Simulation summary

Si migration along the Si¹⁺–O–Si⁴⁺ path at the Si(110)/SiO₂ interface under +1.7% strain (model A, across 28, ∠Si–O–Si = 150°); HSE06 (VASP, on a learned potential's structure); energy difference for the hop (final minus initial): 1.13 eV